| Crystal | System | Theory | Remark | E$_{b}$ (positive if bound) vs. interstitial H 5.3 Å into amorphous In$_{3}$GaZn$_{2}$O$_{8}$, E$_{F}$ at the valence band maximum of amorphous In$_{3}$GaZn$_{2}$O$_{8}$ [eV] | Binding energy (positive if bound) relative to interstitial H 5.3 Å into the amorphous In$_{3}$GaZn$_{2}$O$_{8}$, Fermi level at mid-gap of amorphous In$_{3}$GaZn$_{2}$O$_{8}$ [eV] | H binding energy relative to interstitial H 5.3 Å into a-In$_{3}$GaZn$_{2}$O$_{8}$, positive if bound, E$_{F}$ at the CBM of a-In$_{3}$GaZn$_{2}$O$_{8}$ [eV] |
|---|---|---|---|---|---|---|
| Ti on In's site with added H near the interface of amorphous Al2O3 on amorphous In3GaZn2O8 | 2.3 Å into the amorphous In3GaZn2O8 from interface 1 | HSE | one site in one model; not checked against measurements | -0.54 | -0.54 | -0.54 |